DFT results

* ScTeI (Pmmn): r²SCAN+rVV10 monolayer electron affinity 4.40 eV, layer height h from lowest to highest nucleus 6.33 Å, basal spacing of the crystal 8.49 Å, minimum interlayer atom–atom distance 4.19 Å
* diamond cubic Si, Ru at an interstitial site: r²SCAN with HSE06 band edges number of unpaired electrons (q = +1) 1, number of unpaired electrons (q = 0) 2, number of unpaired electrons (q = -1) 1
* MgZnTe2 (I-42d), substitutional Al impurity at the Mg site: r²SCAN+rVV10 with HSE06 band edges number of unpaired electrons (q = +1) 0.00, number of unpaired electrons (q = 0) 1, number of unpaired electrons (q = -1) 0.00
* Ba2NdSbO6 (R-3), substitutional W impurity at the Sb site: HSE (remark: 4f levels left out) (0/+1) CTL above the VBM 3.89 eV, (0/+1) CTL below the CBM 1.83 eV, (-1/0) CTL above the VBM 4.40 eV, (-1/0) CTL below the CBM 1.32 eV
* Nb5GaSn2 (I4/mcm), single zirconium impurity atom: r²SCAN (remark: it replaces Nb; with a chemical potential of -0.39 eV for the replaced atom) ΔH_sol (elemental solute reference) -0.86 eV
* ZnMnSi2O6 (C2/c), (110) surface, ending in O over Mn: r²SCAN+U γ_surf 0.91 J/m^2
* C15 ScIr2(110), terminated by half a plane of Ir over ScIr: r²SCAN γ_surf 2.27 J/m^2
* Sc5TaC4(100) (C2/m), terminated by Sc2C over ScTaC2: r²SCAN Sc surface-atom displacement along the outward normal, referenced to the slab center -0.04 Å, C surface-atom displacement along the outward normal, referenced to the slab center -0.06 Å
* orthorhombic-I HfO2 (Pbca), interstitial O: r²SCAN with HSE06 band edges zero-phonon line for electron capture in charge state 0 3.21 eV, lattice relaxation energy for electron capture by the 0 charge state 2.94 eV
* C8H7KO2S (P21/c): r²SCAN+rVV10 energy per unit area required to peel a layer from the bulk 12.3 meV Å⁻², per-atom exfoliation energy 9 meV atom⁻¹, monolayer IP 4.64 eV, monolayer electron affinity 1.20 eV
* Na2Cu(SO4)2·2H2O(100) (P21/c), terminated by half a plane of CuO2 over H, from the bulk band edges: HSE valence band maximum below the vacuum level 8.08 eV
* zinc-blende CdTe, Br–vacancy complex (Br_Te–V_Cd): HSE binding energy of the complex (Fermi energy at the valence band edge, positive if bound) 0.54 eV, binding energy of the complex (Fermi energy at mid-gap, positive if bound) 1.00 eV, binding energy of the complex (Fermi energy at the conduction band edge, positive if bound) 1.00 eV, binding energy of the complex (neutral defects, positive if bound) 1.61 eV
* Gd3Y5O12 (P1), neutral Y vacancy, site 1a at 0.97 0.18 0.72, Y-rich: r²SCAN formation energy 13.68 eV
* ZnRh2Se4 (Fd-3m), substitutional Tm impurity at the Zn site: DD-RSH-CAM (remark: further charges may be stable; 4f levels left out) (0/+1) CTL above the VBM 1.34 eV, (0/+1) CTL below the CBM 0.02 eV
* Sc6Zn5Sn(010) (Cmmm), terminated by Zn over Sc2Zn and, on the other side, terminated by Sc2ZnSn over Zn: r²SCAN mean specific surface energy 1.26 J/m^2, mean direction-averaged surface stress (tensile positive) 1.1 N/m
* Sr4CaO5 (I4/m), substitutional Pm impurity at the Ca site, defect formation energy minimized over growth conditions: r²SCAN with HSE06 band edges (remark: further charges may be stable) defect formation energy E^f for a mid-gap Fermi level -1.86 eV